Calculated properties

[HSE06] VPO3, sheet, two layers, parallel, O over a deeper O (remark: doubtful: the cells may be in different spin or electronic states, so their differences needn't come from the stated change): ionization potential = 6.2 eV
[PBEsol] thallium(I) oxide, isolated sheet, two layers, parallel, Tl over O: ionization potential = 4.9 eV
[optB88-vdW] zirconium disulfide, isolated sheet, two layers, turned 180°, S over S: ionization potential = 6.8 eV
[rev-vdW-DF2] Ga2TeSe, sheet, two layers, parallel, Te over Ga (remark: doubtful): ionization potential = 5.7 eV
[HSE06@PBE] gallium selenide, isolated sheet, two layers, turned 180°, Se over Ga: ionization potential = 5.9 eV
[LDA] PtSe2, sheet, two layers, parallel, Se over Pt: ionization potential = 5.3 eV
[LDA] tin disulfide, isolated sheet, two layers, parallel, S over a deeper S: ionization potential = 6.8 eV
[rSCAN] bismuth telluride, isolated sheet, two layers, parallel, Te over a deeper Te: ionization potential = 5.1 eV
[PBE0+D3(BJ)-ATM] InGaTe2, sheet, two layers, parallel, Te over Ga (remark: doubtful): ionization potential = 5.5 eV
[PBEsol+D3(BJ)+SOC] SnSSe, isolated sheet, two layers, turned 180°, Se over S (remark: doubtful): ionization potential = 6.2 eV
[LDA] tungsten disulfide, isolated sheet, two layers, turned 180°, S over W: ionization potential = 5.5 eV
[vdW-DF-cx] AsSbSe2Te, sheet, two layers, turned 180°, Se over Te (remark: doubtful): ionization potential = 5.3 eV
[HSE06@PBE] In2SeS, isolated sheet, two layers, parallel, Se over a hollow (remark: doubtful): ionization potential = 6.5 eV
[rSCAN] WSSe, isolated sheet, two layers, turned 180°, S over a hollow (remark: doubtful): ionization potential = 4.6 eV
[r2SCAN+D3(BJ)-ATM] InGaSTe, isolated sheet, two layers, turned 180°, S over Ga (remark: doubtful): ionization potential = 4.9 eV
[LDA] BiAsSe2Te, isolated sheet, two layers, parallel, Te over Bi (remark: doubtful): ionization potential = 5.8 eV
[PBE+D3] InGaS2, isolated sheet, two layers, parallel, S over a hollow (remark: doubtful): ionization potential = 6.3 eV
[PBE+D3(BJ)] Sb2SeTe2, sheet (remark: doubtful): ionization potential = 4.9 eV
[HSE06@PBE] CdInAlS4, isolated sheet, two layers, parallel, S over a deeper S (remark: doubtful): ionization potential = 5.7 eV
[HSE06] LaLuGeI2, isolated sheet, two layers, turned 180°, I over Ge (remark: doubtful: the run may have ended in a false, metastable or unconverged electronic or spin state): ionization potential = 4.3 eV
[rev-vdW-DF2] PbHgTe2, isolated sheet, two layers, turned 180°, Te over Te (remark: doubtful): ionization potential = 5.2 eV
[HSE06@PBE] platinum ditelluride, isolated sheet, two layers, turned 180°, Te over Te: ionization potential = 4.8 eV
[HSE06] PtSSe, isolated sheet (remark: doubtful): ionization potential = 6.9 eV
[LDA] Si3H, isolated sheet: ionization potential = 4.7 eV